Nb2PdS5 (C2/m): calculated and measured properties

Debye temperature
- calculated, r²SCAN: 253 K
- measured: 251.7 K (polycrystal, calorimetric, nominal composition, Pd content may deviate, low-temperature specific heat)

Band gap
- calculated, r²SCAN: 0.00 eV
- calculated, GGA-PBE: 0.00 eV
- calculated, r2SCAN+rVV10: 0.00 eV
- calculated, HSE: 0.00 eV
- measured: 0 eV (a metal, no gap)